| Formula | Space group | System | Functional | Remark | Result |
|---|---|---|---|---|---|
| L21 CuNi2Sb(110) surface | - | thickness t = 10.4 Å | r²SCAN | - | vacuum work function 4.67 eV |
| Al7Cu2Sc3 | C2/m | Sn_Al center (6-fold site), substituted fraction x = 1/21 | HSE06 | - | density of states within about 0.4 eV of the Fermi energy 0.302 states/eV per atom |
| Nb4SnC2S | P-6m2 | (11-20) surface, 8.1 Å film | HISS | - | density of states within about 0.2 eV of the Fermi energy 0.430 states/eV per atom |
| MoPd2 | Cmcm | (100) surface, 12.3 Å film | vdW-DF3-opt1 | - | vacuum work function 5.29 eV |
| VLaO4 | P21/c | Ti_V center, substituted fraction x = 1/4 | PBEsol | doubtful: two programs disagree under PBEsol | ΔE_sub 1.38 eV |
| V2MoRu3 | P4/mmm | - | mBEEF | - | density of states within about 0.4 eV of the Fermi energy 1.035 states/eV per atom |
| AlPd6La2(10-11) surface | R-3m | thickness t = 9.6 Å | r2SCAN-L | - | vacuum work function 3.67 eV |
| Mo4Zr9O3 | P63/mmc | Ta_Zr center (14-fold site), substituted fraction x = 1/18 | r²SCAN | - | density of states within about 0.4 eV of the Fermi energy 0.637 states/eV per atom |
| AgTlGeF6 | F-43m | V substituting for Ge, 1 in 4 | PBEsol | - | lattice parameter a 8.467 angstrom; mean distance between the dopant and its 6 nearest neighbours 1.852 angstrom; relative change in volume per atom 0.132 % |
| HfZr4Zn | P4/mmm | (110) surface, 8.9 Å film | r²SCAN | - | surface energy γ 1.64 J/m² |
| NbTi(110) surface | P4/nmm | thickness t = 4.6 Å | r²SCAN | - | computed energy band gap 0.00 eV |
| LiKBr2(010) surface | Cmcm | thickness t = 14.5 Å | HSE06 | - | mean nearest-neighbor separation 2.703 angstrom; distance between the top and bottom atomic planes of the slab 13.09 angstrom; minimum nearest-neighbour distance 2.442 angstrom |